DFT results

With r²SCAN ΔSCF, we obtain for an Au dopant on a Sn site in rutile tin(IV) oxide (charge +1, atom: Sn with 6 O at 2.05 to 2.09 Å, 3.2 Å from the defect) (remark: such values missed their lab check, which had only other elements) an EB(Sn 3d) − EB(Sn 3d, perfect crystal) of 0.34 eV, an initial-state component of the tin 3d XPS chemical shift, referenced to the defect-free host of 0.39 eV and a final-state contribution to the Sn 3d core-level shift relative to the perfect crystal of -0.05 eV.